PBEsol ΔSCF on r2SCAN+rVV10 geometries run on Al₂O₃ (amorphous, 7.2 surface OH per nm²), surface Al atom (bonded to 4 O, and to C of the adsorbate; 1.7 Å below the adsorbate-free surface's top heavy atom) beside intact adsorbed 1,3-dimethylimidazol-2-ylidene, surface coverage 0.90 nm⁻² (remark: one small patch, and a learned potential made the glass; the surface is metastable, as it has a lower form; its calibration, in a metal, may not carry over) finished: Al 2p3/2 BE (vs. E_vac of the adsorbate-free surface, one-point calibration to experiment) = 79.29 eV